Within HSE06 hybrid DFT, fluorine interstitial defect in amorphous In-Ga-Zn oxide of metal composition In:Ga:Zn = 1:4:1 (mean over 4 sites with 1 In + 1 Ga around the defect's anion) (remark: a learned potential made the glass; not checked against measurements; a lower hop is often missed; one hop doesn't show how mobile it is) is found to have a lowest single-hop barrier (charge -1, F moves to another place) of 1.09 eV.
F on O's site in amorphous In-Zn oxide (In:Zn = 1:5) (mean over sites) was studied in HISS (remark: a learned potential made the glass; not checked against measurements; a lower hop is often missed; one hop doesn't show how mobile it is; the sites that gave a value needn't be typical), where its lowest single-hop barrier (charge +1, F moves to another place) equals 1.65 eV.
Within HISS, chlorine interstitial defect in amorphous In-Ga-Zn oxide of metal composition In:Ga:Zn = 3:1:1 (mean value over the sites) (remark: a learned potential made the glass; not checked against measurements; a lower hop is often missed; one hop doesn't show how mobile it is) is found to have a lowest single-hop barrier (charge -1, Cl moves to another place) of 1.00 eV.
Within r2SCAN meta-GGA, H interstitial in amorphous In-Ti-O (In:Ti = 5:1) (mean value over the sites) (remark: a learned potential made the glass; not checked against measurements; only 6 of 18 sites gave a value) is found to have a lowest single-hop barrier (charge -1, from H on metal to a hydroxyl) of 0.93 eV.
Cl interstitial in amorphous In-Zn-O (In:Zn = 1:1) (mean value over the sites) was studied in HSE06 (relaxed in HSE06) (remark: a learned potential made the glass; not checked against measurements; a lower hop is often missed; one hop doesn't show how mobile it is), where its lowest single-hop barrier (charge -1, Cl moves to another place) equals 1.46 eV.
interstitial H in amorphous Al-Sn-Zn oxide (Al:Sn:Zn = 1:2:4) (mean over sites) was studied in HSE06 hybrid DFT (remark: a learned potential made the glass; not checked against measurements; a larger cell would probably lower r2SCAN's barrier at some sites), where its lowest single-hop barrier (charge -1, from H on metal to a hydroxyl) equals 0.93 eV.
V_O in a-SnO2 (site-averaged, N = 4, O-site neighbors: 4 Sn) was studied in HSE06 hybrid DFT (remark: a learned potential made the glass; not checked against measurements), where its lowest single-hop barrier (charge +2, the vacancy moves) equals 0.61 eV.
Within HSE06 hybrid DFT, oxygen interstitial (O_i) in amorphous InGaZnO4 (mean over 3 sites with 2 Ga + 1 Zn around the defect's anion) (remark: a learned potential made the glass; not checked against measurements; it may sooner change its charge at some sites; a lower hop is often missed) is found to have a lowest single-hop barrier (charge -2, the spare oxide ion moves on) of 0.96 eV.
Within HSE06 hybrid DFT, an O vacancy in amorphous In-Ga-Zn oxide (In:Ga:Zn = 1:3:2) (mean over 4 sites with 1 In + 2 Ga around the O site) (remark: a learned potential made the glass; not checked against measurements) is found to have a lowest single-hop barrier (charge +2, the vacancy moves) of 0.71 eV.
hydrogen interstitial defect in amorphous In-Sn-Zn oxide of metal composition In:Sn:Zn = 1:1:1 (mean value over the sites) was studied in DD-PBE0 (remark: a learned potential made the glass; not checked against measurements), where its lowest single-hop barrier (charge +1, the proton moves to another O) equals 0.70 eV.
oxygen vacancy in amorphous indium–gallium–magnesium oxide (In:Ga:Mg atomic ratio 1:1:1) (mean value over the sites) was studied in HSE06 hybrid DFT (remark: a learned potential made the glass; not checked against measurements), where its lowest single-hop barrier (charge +2, the vacancy moves) equals 0.63 eV.
chlorine interstitial defect in amorphous In-Ga-Zn oxide of metal composition In:Ga:Zn = 1:2:1 (mean value over the sites) was studied in r2SCAN meta-GGA (remark: a learned potential made the glass; not checked against measurements; a lower hop is often missed; one hop doesn't show how mobile it is), where its lowest single-hop barrier (charge -1, Cl moves to another place) equals 1.28 eV.
Within DD-PBE0, O-site F in amorphous Ga-Zn mixed oxide ([Ga]:[Zn] = 5:1) (mean value over the sites) (remark: a learned potential made the glass; not checked against measurements; a lower hop is often missed; one hop doesn't show how mobile it is) is found to have a lowest single-hop barrier (charge +1, F moves to another place) of 1.31 eV.
H interstitial in amorphous In-La-O (In:La = 5:1) (mean value over the sites) was studied in HSE06 hybrid DFT (remark: a learned potential made the glass; not checked against measurements; a larger cell would probably lower r2SCAN's barrier at some sites), where its lowest single-hop barrier (charge -1, from H on metal to a hydroxyl) equals 1.18 eV.
oxygen interstitial defect in amorphous In-Ga-Zn oxide of metal composition In:Ga:Zn = 2:1:2 (mean value over the sites) was studied in HSE06 hybrid DFT (remark: a learned potential made the glass; not checked against measurements; it may sooner change its charge at some sites; a lower hop is often missed), where its lowest single-hop barrier (charge -2, the spare oxide ion moves on) equals 0.60 eV.
Cl occupying the oxygen site in amorphous 2:1:1 In-Ga-Zn oxide (mean value over the sites) was studied in HSE06 (relaxed in HSE06) (remark: a learned potential made the glass; not checked against measurements; a lower hop is often missed; one hop doesn't show how mobile it is), where its lowest single-hop barrier (charge +1, Cl moves to another place) equals 1.74 eV.
Within HSE06 hybrid DFT, V_OH defect (one H inside an O vacancy) in a-In-Ga-Zn-O with In:Ga:Zn = 10:1:1 (site with 3 In neighbours, averaged over 4 sites) (remark: a learned potential made the glass; not checked against measurements; in r2SCAN it would probably ionise first at some sites) is found to have a lowest single-hop barrier (charge +1, H moves among the metals) of 1.87 eV.
Within HSE06 hybrid DFT, Cl occupying the oxygen site in amorphous 5:1:3 In-Ga-Zn oxide (mean value over the sites) (remark: a learned potential made the glass; not checked against measurements; a lower hop is often missed; one hop doesn't show how mobile it is) is found to have a lowest single-hop barrier (charge +1, Cl moves to another place) of 1.26 eV.